When the point defect V_F^0 in Cs2F6NaTi (#225) (30-atom simulation cell, with respect to the elemental phases) is calculated with SevenNet-0 (machine-learned potential), the formation energy E_f is 5.69 eV.
When a neutral Fe-on-Pt antisite in MnFe3Co3Pt (P4mm) (32-atom cell, from the pure elements) is calculated with MACE-MPA-0 (machine-learned potential) (remark: not the ground state), the formation energy E_f is 1.05 eV.
When the point defect V_Pb^0 (site 3 of 4) in Pb3SSe2 (#2) (24-atom simulation cell, with respect to the elemental phases) is calculated with DFT-LDA, the formation energy E_f is 2.00 eV.
We ran PET-OMat-S (machine-learned potential) on the point defect V_Cl^0 in Br2Cl4K2W (#87) (36-atom simulation cell, with respect to the elemental phases) and found that its formation energy E_f is 2.38 eV.
When the point defect Al_Sc^0 in Al6ScTi (#123) (32-atom simulation cell, with respect to the elemental phases) is calculated with TM (remark: doubtful: it includes the strain energy of another functional's geometry), the formation energy E_f is 2.51 eV.
When the point defect V_Ge^0 (site 6 of 11) in Ge11SiSn4 (#156) (48-atom simulation cell, with respect to the elemental phases) is calculated with PET-MAD-S 1.6 (machine-learned potential), the formation energy E_f is 2.80 eV.
When the point defect Sn_Hf^0 in HfS2SnTe2 (#156) (24-atom simulation cell, with respect to the elemental phases) is calculated with DFT-LDA (remark: doubtful: it includes the strain energy of another functional's geometry), the formation energy E_f is 3.00 eV.
When the point defect V_Ga^0 (site 2 of 3) in Al3Ga3InN7 (#160) (42-atom simulation cell, with respect to the elemental phases) is calculated with PET-OMat-S (machine-learned potential), the formation energy E_f is 7.07 eV.